Calculated properties

hydroxylated α-cristobalite SiO2(101) (single silanols, 4.9 OH/nm²), band of the antisymmetric Mo-Cl stretch of Cl bonded to Mo (the lower in wavenumber of 2 such; one mode per cell) at the reacting site before the step O-MoCl4* + H2O + H2O → O-MoCl3(OH)* + HCl + H2O (earlier: MoCl5 binds at O-H and loses Cl as HCl), 1.6 nm² surface cell / rev-vdW-DF2 (remark: such values missed their lab check in r2SCAN+rVV10; less sure, as it couples to atoms that were held) / harmonic wavenumber 372 cm-1
monoclinic HfO2 [P2_1/c], substitutional silicon on the hafnium site complexed with substitutional tin on the hafnium site, charge 0, C1 symmetry, local vibrational mode: the 3rd highest of 3 / RPBE at r²SCAN's lattice (remark: its lab check passed, but had no case like this; may lie within the host's longitudinal optical band) / harmonic wavenumber 798 cm-1
H-covered Si(001)-2×1, band of the twist of GeH2 bonded to two Si (mixed with the wag of GeH2 bonded to two Si; one mode per cell) at the reacting site before the step H* + H* → H2(g) (with both atoms from the first of two neighbouring top atoms that aren't dimerised (SiH-H and GeH-H); each site atom also has an outer H), 2.4 nm² cell / rev-vdW-DF2 / harmonic wavenumber 549 cm-1
gaseous ClCN⁻, doublet, anion of: cyanogen chloride / ωB97X-D3(BJ) / harmonic wavenumber (mode 1 of 3 in ascending order) 82 cm-1 / harmonic wavenumber (mode 2 of 3 in ascending order) 319 cm-1 / harmonic wavenumber (mode 3 of 3 in ascending order) 2207 cm-1